AgPbAsS3 (space group P21/c), (001) surface, 7.2 Å film by HSE => CBM depth below vacuum 3.4 eV
WMoVSe6, nanosheet by BEEF-vdW => CBM depth below vacuum 5.4 eV
arsenic dioxide, oxygen-site bromine (site 1 of 3) in a sheet, 1 in every 16 substituted by LAK (remark: doubtful) => CBM depth below vacuum 5.5 eV
orthorhombic vanadia(100) surface (space group Pmmn, orthorhombic), 8.8 Å thin film by vdW-DF3-opt2 => CBM depth below vacuum 5.9 eV; vs expt.: V2O5 (Pmmn): electron affinity 6.46 eV
strontium dithionate (space group R3, rhombohedral), nanosheet, 4-layer slab by PBEsol+D3(BJ) => CBM depth below vacuum 2.3 eV
Rb3Na2AuSb2(11-20) surface (space group R-3m, rhombohedral), 11.5 Å thin film by HISS => CBM depth below vacuum 1.9 eV
CuGeAsS(11-20) surface (space group R3m, rhombohedral), 9.6 Å thin film by r2SCAN-L => CBM depth below vacuum 4.7 eV
Cs2ZrCl4Br2(001) surface (space group C2/m, monoclinic), 12.2 Å thin film by HSE => CBM depth below vacuum 2.7 eV
ilmenite-type sodium manganese trichloride(10-11) surface, 21.6 Å thin film by HSE12s => CBM depth below vacuum 2.1 eV
scheelite-type calcium molybdenum oxide(101) surface, 14.2 Å thin film by HSE => CBM depth below vacuum 2.0 eV
Mg2V2O7 (space group C2/m), (110) surface, 5.0 Å film by HSE => CBM depth below vacuum 4.1 eV
Ag2Sn3Se8(110) surface (space group C2/m, monoclinic), 13.0 Å thin film by LDA => CBM depth below vacuum 5.0 eV
Cd2OSe (space group Cmc21), (100) surface, 9.3 Å film by GGA-PBEsol => CBM depth below vacuum 4.8 eV
VSe2H, nanosheet by vdW-DF-cx => CBM depth below vacuum 4.4 eV
SrSiAs2(110) surface (space group I-42d, tetragonal), 7.5 Å thin film by GGA-PBEsol => CBM depth below vacuum 3.2 eV
K4NaAt5(11-20) surface (space group R-3m, rhombohedral), 7.5 Å thin film by r2SCAN+rVV10 => CBM depth below vacuum 2.0 eV